(2×2) phase of fcc-site O on Ir(111) at 1/4 ML coverage, Cl atom (in Cl4Nb; bonded to Nb, and to Ir of the surface; Cl-Nb 2.52 Å, Cl-surface Ir 2.42 Å; one of 2 alike) of reacted NbCl5 (split into Cl4Nb (on Ir and O) and Cl (on Ir)), 0.98 nm⁻² coverage / PBEsol ΔSCF on r2SCAN+rVV10 geometries (remark: not checked against measurements; other products may be lower) / core-level Cl 2p3/2 binding-energy shift (relative to Cl bonded to Nb in gaseous NbCl5, a mean over 5 such atoms, after adding the adsorbate-free surface's work function): -1.88 eV
AlN(0001) with 0.75 F per top-layer Al atom, Cl atom (bonded to Si, and to Al of the surface; Cl-Si 2.09 Å, Cl-surface Al 2.38 Å) of intact adsorbed SiCl4, 1.00 nm⁻² coverage / HSE06 ΔSCF on r2SCAN+rVV10 geometries (remark: not checked against measurements; the slab has an unscreened polarization field; at best metastable, as a reacted form is lower; a bond of the surface opens) / core-level Cl 2p3/2 binding-energy shift (relative to Cl bonded to Si in gaseous SiCl4): 0.38 eV
bare (111)-oriented platinum surface, Cl atom (in Cl2Si; bonded to Si; one of 2 alike) of reacted Si2Cl6 (split into Cl3Si (on Pt), Cl2Si (on Pt) and Cl (on Pt)), 0.94 nm⁻² coverage / RPBE ΔSCF on r2SCAN+rVV10 geometries (remark: not checked against measurements; other products may be lower) / core-level Cl 2p3/2 binding-energy shift (relative to Cl bonded to Si in gaseous Si2Cl6, after adding the adsorbate-free surface's work function): -2.09 eV
p(2×2) asymmetric-dimer reconstruction of clean Si(100), Cl atom (in Cl3W; bonded to W) of reacted WCl5 (split into Cl3W (on Si) and 2 × Cl (on Si)), 0.85 nm⁻² coverage / HSE06 ΔSCF on r2SCAN+rVV10 geometries (remark: not checked against measurements; other products may be lower; less sure, as electrons probably drifted into a level that the hole pulls down) / core-level Cl 2p3/2 binding-energy shift (relative to Cl bonded to H in gaseous HCl): -3.48 eV
(001)-oriented monoclinic HfO2 after surface hydroxylation (7.6 × 10¹⁴ OH/cm² in bridging sites), Cl atom (in Cl5Si2; bonded to Si; Cl-Si 2.23 Å) of the adsorbed product of the step O-H* + Si2Cl6 → O-Si(SiCl3)Cl2* + HCl (SiCl3 = trichlorosilyl), 0.95 nm⁻² coverage / HSE06 ΔSCF on r2SCAN+rVV10 geometries (remark: not checked against measurements; the product may have lower forms) / core-level Cl 2p3/2 binding-energy shift (relative to Cl bonded to Si in gaseous Si2Cl6): -3.28 eV
bare Cu(111), Cl atom (bonded to Al; Cl-Al 2.08 Å) of intact adsorbed Al2Cl6, coverage 1.14 per nm² / r2SCAN ΔSCF on r2SCAN+rVV10 geometries (remark: not checked against measurements; partly dissociated, with a bond stretched by over 18%; at best metastable, as a reacted form is lower; the hole is probably overscreened in this small cell; a charge-transfer final state, so the main line may lie higher) / core-level Cl 2p3/2 binding-energy shift (relative to Cl bonded to Al in gaseous Al2Cl6, after adding the adsorbate-free surface's work function): -1.93 eV / final-state (screening) part of the Cl 2p3/2 shift (relative to Cl bonded to Al in gaseous Al2Cl6, after adding the adsorbate-free surface's work function): -1.31 eV
hydroxyl-covered (0001) face of alpha-Al2O3 bearing 15.3 bridged OH groups per square nanometre, Cl atom (in Cl2Ti; bonded to Ti; accepting an H bond from O; one of 2 alike) of the adsorbed product of the step O-H* + O-TiCl3* → (O)2TiCl2* + HCl (earlier: TiCl4 binds at O-H and loses Cl as HCl), 0.73 nm⁻² coverage / HSE06 ΔSCF on r2SCAN+rVV10 geometries (remark: not checked against measurements; the product may have lower forms) / core-level Cl 2p3/2 binding-energy shift (relative to Cl bonded to Ti in gaseous TiCl4): -3.72 eV
fluorinated wurtzite-phase ZnO(10-10) carrying 11.9 F/nm², Cl atom (in AlCl2; bonded to Al; Cl-Al 2.16 Å) of reacted AlCl3 (split into AlCl2 (on F and O) and Cl (on Zn)), 0.75 nm⁻² coverage / HSE06 ΔSCF on r2SCAN+rVV10 geometries (remark: not checked against measurements; the surface is metastable, as it has a lower form; other products may be lower) / core-level Cl 2p3/2 binding-energy shift (relative to Cl bonded to Al in gaseous AlCl3): -0.78 eV